Al₄Ni₂IrRu in No. 166, (112̄0) facet, 6.2 Å film by r²SCAN → mean distance to the nearest neighbour 2.494 Å, distance between the film's outermost nuclei 4.312 Å, shortest distance between two atoms 2.434 Å
Mg₂STe in No. 160, (112̄0) facet, 10.6 Å film by WC → electron affinity 3.4 eV
Pt₃Mo₇W₂ in No. 6 by r2SCAN-L → density of states within about 0.4 eV of the Fermi level 0.828 states/eV per atom
BaMo6Te8 in R-3, neutral C interstitial, 30-atom cell, from the pure elements by r2SCAN-L (remark: doubtful: it includes the strain energy of another functional's geometry) → formation energy 2.6 eV